First-principles data

alpha-quartz SiO2 (P3221), As on Si's site next to interstitial O, charge -1, atom: As with 5 O at 1.73 to 1.80 Å, part of the defect by PBEsol ΔSCF on r2SCAN geometries (remark: such values missed their lab check) → As 3d BE shift referenced to the arsenic-on-silicon defect with charge +1 -3.39 eV
α-Ge, complex formed by substitutional As and substitutional Ga, at the measured lattice, charge 0, atom: As with 3 Ge at 2.48 Å and 1 Ga at 2.50 Å, part of the defect by HSE06 ΔSCF on r2SCAN geometries (remark: such values missed their lab check; one k-point can split like atoms by about 0.3 eV) → As 3d BE shift referenced to the arsenic-on-germanium defect with charge +1 -0.48 eV
beta-Ga2O3 (C2/m), As on Ga's site, charge 0, on the Ga site with 6 O at 1.94 to 2.07 Å, atom: As with 6 O at 1.91 to 2.38 Å, part of the defect by r2SCAN ΔSCF (remark: such values missed their lab check) → As 3d BE shift referenced to the arsenic-on-gallium defect with charge +2 -2.66 eV, initial-state contribution to the As 3d core-level shift relative to substitutional As on the Ga site in charge state +2 -2.87 eV, final-state relaxation contribution to the As 3d BE shift (reference: As on the Ga sublattice at charge +2) 0.21 eV
C (Fd-3m), As on C's site next to B on C's site, charge 0, atom: As with 3 C at 1.77 Å and 1 B at 1.78 Å, part of the defect by PBEsol ΔSCF on r2SCAN geometries (remark: such values missed their lab check) → As 3d BE shift referenced to the arsenic-on-carbon defect with charge +1 -1.81 eV
zincblende AsGa (F4̄3m), Si substituting for As, charge -1, atom: As with 4 Ga at 2.44 to 2.47 Å, 4.0 Å from the defect by HSE06 ΔSCF on r2SCAN geometries (remark: such values missed their lab check; one k-point can split like atoms by about 0.3 eV) → As 3d binding energy shift with respect to the pristine bulk -0.28 eV
α-Al₂O₃, As substituting for Al, charge -2, atom: As with 3 O at 2.00 Å, part of the defect by HSE06 ΔSCF on r2SCAN geometries (remark: such values missed their lab check) → As 3d BE shift referenced to the arsenic-on-aluminum defect with charge +2 -6.22 eV
CuAu-I ordered InGaAs2 (P-4m2), Zr on Ga's site, In and Ga in alternate (001) planes (the real alloy is mostly random), charge +1, atom: As with 1 Ga at 2.49 Å, 1 Zr at 2.60 Å and 2 In at 2.66 Å, 2.6 Å from the defect by PBEsol ΔSCF on r2SCAN geometries (remark: such values missed their lab check; one k-point can split like atoms by about 0.3 eV) → As 3d binding energy shift with respect to the pristine bulk 0.08 eV
cubic AsB, Si substituting for B, charge +1, atom: As with 3 B at 2.06 Å and 1 Si at 2.28 Å, 2.3 Å from the defect by r2SCAN ΔSCF (remark: such values missed their lab check) → As 3d binding energy shift with respect to the pristine bulk 0.60 eV, As 3d initial-state CLS vs. defect-free bulk 0.63 eV, final-state term of the As 3d CLS (referenced to the defect-free bulk) -0.03 eV